{"formula": "reaction Mo(N(CH3)2)4* → Mo(CH3NCH2)(N(CH3)2)3* + H* on Mo(110) precovered with 3.4 C2H5 per nm²", "case": "surface cell area 1.75 nm²", "xc": "RPBE//rev-vdW-DF2", "ETS relative to the gas-phase reactant [eV]": 2.06, "transition-state destabilization relative to the clean surface, both energies referenced to the gas (positive = less stable) [eV]": 2.32}
{"formula": "reaction CO2* → CO* + O* on Ru(0001) precovered with 5.9 CO per nm²", "case": "surface cell area 1.02 nm²", "xc": "RPBE//rev-vdW-DF2", "remark": "any barrier to entering the layer is left out", "ETS relative to the gas-phase reactant [eV]": 0.90}
{"formula": "reaction Ir(EtCp)(chd)* → Ir(cyclo[C(CHCH3)CHCHCHCH])(chd)* + H* on Ir(111) precovered with 1.2 (EtCp) per nm²", "case": "1.61 nm² cell, chd: 1,3-cyclohexadiene", "xc": "optB88-vdW//rev-vdW-DF2", "remark": "the same calculation in rev-vdW-DF2 missed its lab check on clean surfaces' barriers; any barrier to entering the layer is left out", "ETS relative to the gas-phase reactant [eV]": -0.37}
{"formula": "SiBr3I(ads) → SiBr3(ads) + I(ads) on Si-terminated C54-phase TiSi2(111)", "xc": "RPBE//rev-vdW-DF2", "ETS relative to the gas-phase reactant [eV]": 0.64}
{"formula": "MoOCl4(ads) → MoCl4(ads) + O(ads) on tetragonal MoSi2(112) (Si termination, O precoverage 12.1 nm⁻²)", "case": "surface cell area 1.24 nm²", "xc": "optB88-vdW//rev-vdW-DF2", "remark": "the same calculation in rev-vdW-DF2 missed its lab check on clean surfaces' barriers; the layer has a lower arrangement that the search missed; the barrier may be too high, as the path starts above the reactants' lowest state; the surface itself rearranges; may include a further rebuilding of the surface", "ETS relative to the gas-phase reactant [eV]": 0.58}
{"formula": "reaction Al(hfac)(CH3)2* → Al(CH3)2* + hfac* on Rh(111)", "case": "hfac: hexafluoroacetylacetonate", "xc": "rev-vdW-DF2", "remark": "this method missed its lab check; DFT didn't follow the whole path", "ETS relative to the gas-phase reactant [eV]": -1.55}
{"formula": "elementary step SiF3I* → SiF3* + I* on the Si-terminated (011) surface of PtSi (axes b < a < c)", "xc": "RPBE//rev-vdW-DF2", "ETS relative to the gas-phase reactant [eV]": 0.68}
{"formula": "elementary step CH2CCH2* + * → CH2C* + CH2* on Cu(111)", "xc": "RPBE//rev-vdW-DF2", "ETS relative to the gas-phase reactant [eV]": 1.67}
{"formula": "splitting of the adsorbed aluminum acetylacetonate complex Al(acac)Cl2 into surface-bound Al(acac)Cl and Cl species on CoAl(110) terminated by a mixed Al–Co plane", "case": "acac: acetylacetonate", "xc": "RPBE//rev-vdW-DF2", "remark": "the saddle has no imaginary mode on a rigid slab", "ETS relative to the gas-phase reactant [eV]": 0.63}
{"formula": "reaction Cu(acac)2* → Cu(CH3C(O)CHC(CH2)O)(acac)* + H* on Al-terminated θ-CuAl2(001) precovered with 3.8 CH3 per nm²", "case": "1.83 nm² cell, acac: acetylacetonate", "xc": "optB88-vdW//rev-vdW-DF2", "remark": "the same calculation in rev-vdW-DF2 missed its lab check on clean surfaces' barriers; the surface itself rearranges; the search may have missed a lower arrangement of the layer", "ETS relative to the gas-phase reactant [eV]": -3.88}
{"formula": "reaction SiH2Cl2* → SiH2Cl* + Cl* on Si-terminated CoSi2(111) precovered with 6.3 CH2CHCH2 per nm²", "case": "surface cell area 1.12 nm²", "xc": "rev-vdW-DF2", "remark": "this method missed its lab check on clean surfaces' barriers; the layer rearranges into a higher form than its reference, and a lower one may exist; the search may have missed a lower arrangement of the layer; only an estimate, as no saddle converged", "ETS relative to the gas-phase reactant [eV]": 6.46}
{"formula": "surface reaction CH3CH(CH3)NCHCHNH_ads → CH3CH(CH3)NCHCHN_ads + H_ads on NiSi(111), Ni/Si termination", "xc": "RPBE//rev-vdW-DF2", "ETS relative to the gas-phase reactant [eV]": -0.78}